Computed values

| formula | symmetry | theory | magnetization M [μ_B/atom] | experimental value |
|---|---|---|---|---|
| orthorhombic LaTiO3 | Pnma | r2SCAN meta-GGA | 0.00 | LaTiO3 (phase not stated): saturation moment per atom = 0.0014 μB (polycrystal, 4.2 K, weak ferromagnet, approximate value) |
| Ga3Ni7Zn2 | Fmmm, orthorhombic | r2SCAN meta-GGA | 0.00 | - |
| Zn16W7MoO32 | C2 | r2SCAN+U | 0.00 | - |
| Mo2O7Zn | P2_1, monoclinic | r2SCAN meta-GGA | 0.00 | - |